Simulation summary

cubic MnPtCuGa (F-43m, #216)
functional: r²SCAN
site-projected magnetic moment of Mn: 3.85 Bohr magnetons
site-projected magnetic moment of Pt: 0.10 Bohr magnetons
site-projected magnetic moment of Ga: -0.07 Bohr magnetons

monoclinic C6H4BCl3N2Se (C2/m, #12)
functional: r2SCAN+rVV10
bulk-to-shear modulus ratio: 2.65
longitudinal sound velocity v_L: 3.00 km/s
transverse elastic wave velocity v_t: 1.50 km/s
average speed of sound: 1.69 km/s
Debye characteristic temperature: 208 K
theoretical minimum κ_L: 0.58 W/m·K

triclinic Co4Ni7Rh (P-1, #2)
functional: r²SCAN
volume magnetization μ_0M: 1.20 T
degree of spin polarisation at the Fermi energy: -64 %

triclinic C3H3O2N4I (P-1, #2)
functional: r2SCAN+rVV10
C11: 18.7 GPa
C12: 5.9 GPa
C13: 9.2 GPa
C22: 63.1 GPa
C23: 8.6 GPa
C33: 20.6 GPa